{"formula": "the reaction NH3* → NH2* + H* on Ir(111) precovered with 2.9 CH2CHCH2 per nm²", "case": "1.03 nm² cell", "xc": "optB88-vdW//rev-vdW-DF2", "remark": "the same calculation in rev-vdW-DF2 missed its lab check on clean surfaces' barriers", "reaction barrier measured from the adsorbed reactant [eV]": 1.11, "transition-state energy relative to the separately adsorbed products [eV]": 1.10, "E_TS relative to the gas-phase reactant [eV]": 0.41, "transition-state destabilisation relative to the clean surface, both energies referenced to the gas (positive = less stable) [eV]": 0.35}